{"formula": "Pt (100) (Fm-3m) deposited on Y2GeO5 (20-1) (C2/c)", "xc": "r2SCAN+rVV10 with HSE06 band edges", "remark": "this method failed a lab check: a barrier's change between two metals on one substrate", "electron barrier [eV]": 2.97, "hole barrier [eV]": 2.90}
{"formula": "Au (111) (Fm-3m) deposited on GdTaO4 (010) (P2/c)", "xc": "r2SCAN+rVV10 with HSE06 band edges", "remark": "this method failed a lab check: a barrier's change between two metals on one substrate; 4f levels left out", "electron barrier [eV]": 1.83, "hole barrier [eV]": 3.77}
{"formula": "Au (110) (Fm-3m) deposited on YNbO4 (22-1) (C2/c), fit 2", "xc": "r2SCAN+rVV10 with HSE06 band edges", "remark": "this method failed a lab check: a barrier's change between two metals on one substrate", "electron barrier [eV]": 1.82, "hole barrier [eV]": 3.36}
{"formula": "Au (111) (Fm-3m) deposited on Mg4Ta2O9 (0001) (P-3c1), fit 2", "xc": "r2SCAN+rVV10 with HSE06 band edges", "remark": "this method failed a lab check: a barrier's change between two metals on one substrate", "electron barrier [eV]": 4.04, "hole barrier [eV]": 1.84}